| formula | space group | functional | result |
|---|---|---|---|
| MgRhAgIn | F-43m | r²SCAN | electrons per atom (filled shells, Rh 4d) 8.7; band centre from the Fermi level (filled shells, Rh 4d) -2.06 eV; electrons per atom (filled shells, Ag 4d) 9.8; band centre from the Fermi level (filled shells, Ag 4d) -5.65 eV; electrons per atom (filled shells, In 5s) 1.3; band centre from the Fermi level (filled shells, In 5s) -6.56 eV |
| La2MoCrC3 | Cm | r²SCAN | electrons per atom (filled shells, La 5d) 2.1; electrons per atom (filled shells, La 4f) 0.2; band centre from the Fermi level (filled shells, La 4f) -1.95 eV; electrons per atom (filled shells, Mo 4d) 4.9; electrons per atom (filled shells, Cr 3d) 4.9; band centre from the Fermi level (filled shells, Cr 3d) -2.39 eV |